First-principles data

PBE gives V$_3$Mn$_3$Ga$_2$N$_2$ (P$\bar{4}$m2) a density of states within about 0.2 eV of the Fermi level of 0.859 states/eV per atom, a spin polarisation near the Fermi level of -3.48 % and a largest spin moment on one atom of 1.876 μB.

r²SCAN+rVV10 predicts that TaWS$_2$Se$_2$ (P$\bar{6}$m2) (at 2 GPa) has a density of states within about 0.2 eV of the Fermi level of 0.433 states/eV per atom.

LDA gives ruthenium aluminide (RuAl) (R$\bar{3}$m) a density of states within about 0.2 eV of the Fermi level of 0.708 states/eV per atom, a mean Fermi velocity of 4.380 10⁵ m/s and an energy relative to the P213 structure of 114.2 meV/atom.

PBE predicts that LaFe$_2$P$_2$ (I4/mmm) has a density of states within about 0.2 eV of the Fermi level of 0.733 states/eV per atom.